DFT results

Compound	Space group	Method	V/N [Å3/atom]
orthorhombic Ti3Ni2Cu	Cmmm, #65	r2SCAN	13.7
tetragonal LaGa2Ge2	I4/mmm, #139	r2SCAN	21.2
cubic Ba2ZnTcO6	Fm-3m, #225	r2SCAN	13.2
Zr2TiAgO	P4/mmm	r2SCAN	16.5